At the GGA-PBEsol level, AgInO₈Se₂ (No. 12) shows a shear modulus (Hill average) of 19.04 GPa, a Young's modulus (Hill average) of 48.86 GPa, a Poisson's ratio (Hill average) of 0.283, a longitudinal speed of sound in a polycrystal of 3.624 km/s, a transverse speed of sound in a polycrystal of 1.994 km/s and an elastic Debye temperature of 270.1 K. At the Stillinger-Weber (force field) level, Cd4Zn6SeS3Te6 (Cm) shows a shear modulus (Hill average) of 26.61 GPa, a Young's modulus (Hill average) of 69.64 GPa, a highest zone-centre vibration of the computed cell of 414.1 cm⁻¹, an energy of mixing from Cd2Zn3S2Te3 and Cd2Zn3Se2Te3 in the R3m structure of -2.465 meV/atom, a Poisson's ratio (Hill average) of 0.309 and a longitudinal speed of sound in a polycrystal of 4.194 km/s. According to rigid-ion Morse (force field), ordered Sn₀.₂₅Ge₀.₅Si₀.₂₅O₂ (No. 10) has a shear modulus (Hill average) of 133.9 GPa, a Young's modulus (Hill average) of 345.0 GPa, a highest zone-centre vibration of the computed cell of 956.8 cm⁻¹, a Poisson's ratio (Hill average) of 0.288, a longitudinal speed of sound in a polycrystal of 8.676 km/s and a transverse speed of sound in a polycrystal of 4.735 km/s. According to PET-OMat-S (machine-learned potential), Co₂Fe₇ (No. 164) has a shear modulus (Hill average) of 89.25 GPa, a Young's modulus (Hill average) of 228.2 GPa, an elastic constant C11 of 305.4 GPa, an elastic constant C12 of 113.6 GPa, an elastic constant C13 of 97.11 GPa and an elastic constant C33 of 319.9 GPa. According to EAM (force field), Fe4Pt5 (I4/mmm) has a shear modulus (Hill average) of 61.60 GPa, a Young's modulus (Hill average) of 169.0 GPa, an elastic constant C11 of 317.2 GPa, an elastic constant C12 of 129.2 GPa, an elastic constant C13 of 198.2 GPa and an elastic constant C33 of 304.6 GPa. At the PET-OMAD-S (machine-learned potential) level, Pt3B2 (R-3c) shows a shear modulus (Hill average) of 83.48 GPa, a Young's modulus (Hill average) of 225.9 GPa, an elastic constant C11 of 365.2 GPa, an elastic constant C12 of 216.3 GPa, an elastic constant C13 of 218.5 GPa and an elastic constant C33 of 289.7 GPa. At the MACE-MPA-0+D3(BJ) (machine-learned potential) level, Sn3S4Se2 (P3m1) shows a shear modulus (Hill average) of 21.14 GPa, a Young's modulus (Hill average) of 52.83 GPa, an elastic constant C11 of 118.0 GPa, an elastic constant C12 of 40.10 GPa, an elastic constant C13 of 8.28 GPa and an elastic constant C33 of 34.80 GPa. According to GAM, GeSe₂ (germanium diselenide) (No. 43) has a shear modulus (Hill average) of 11.66 GPa, a Young's modulus (Hill average) of 28.63 GPa, a Poisson's ratio (Hill average) of 0.227, a longitudinal speed of sound in a polycrystal of 2.812 km/s, a transverse speed of sound in a polycrystal of 1.671 km/s and an elastic Debye temperature of 176.2 K. As measured, GeSe2 (amorphous) has a shear modulus of 11 GPa and a Young's modulus of 27.5 GPa. At the SevenNet-0 (machine-learned potential) level, Pd₂SbY (No. 194) shows a shear modulus (Hill average) of 27.43 GPa, a Young's modulus (Hill average) of 76.15 GPa, an elastic constant C11 of 168.1 GPa, an elastic constant C12 of 126.2 GPa, an elastic constant C13 of 77.91 GPa and an elastic constant C33 of 140.8 GPa. At the Stillinger-Weber (force field) level, ordered HgSe₀.₄Te₀.₆ (No. 119) shows a shear modulus (Hill average) of 15.75 GPa, a Young's modulus (Hill average) of 42.37 GPa, an elastic constant C11 of 68.42 GPa, an elastic constant C12 of 30.58 GPa, an elastic constant C13 of 37.91 GPa and an elastic constant C33 of 61.27 GPa. At the PET-OMat-S (machine-learned potential) level, SrCa5Zn4 (P4/mmm) shows a shear modulus (Hill average) of 16.52 GPa, a Young's modulus (Hill average) of 40.34 GPa, an elastic constant C11 of 47.90 GPa, an elastic constant C12 of 11.63 GPa, an elastic constant C13 of 14.76 GPa and an elastic constant C33 of 39.25 GPa. At the BEEF-vdW level, Al₄AsIn₂P₅ (No. 156) shows a shear modulus (Hill average) of 39.34 GPa, a Young's modulus (Hill average) of 99.63 GPa, an elastic constant C11 of 127.6 GPa and an elastic constant C12 of 48.07 GPa.